Calculated properties

Formula	Functional	Remark	Electron barrier [eV]	Hole barrier [eV]
Zr$_{0.7}$Nb$_{0.3}$O$_{2.15}$/SiGe$_3$ stack	r2SCAN with hybrid band edges	a learned potential made the glass; this method failed its lab check	1.269	2.968
CsCl-type TbZn(100) on a tetragonal HfO$_2$(001) substrate	r2SCAN+rVV10 with HSE06 band edges	this method failed a lab check: a barrier's change between two metals on one substrate; 4f levels left out	1.44	4.86